Formula & Case & Method & Remark & Stable charge with the Fermi level at the VBM of amorphous Al2O3 [e] & Stable charge with the Fermi level at the CBM of amorphous Al2O3 [e] \\
\hline
interstitial O near the interface of amorphous Al2O3 on amorphous SiO2 & 5.5 Å into the amorphous SiO2 from interface 1, bonded to 2 Si at charge +1, bonded to 2 Si at charge -2 & DFT-r2SCAN & one site in one model; shallow levels aren't counted; includes a wider rearrangement of the stack; the defect moves or rebonds away from this site; its depth differs with its charge & 0.00 & -2 \\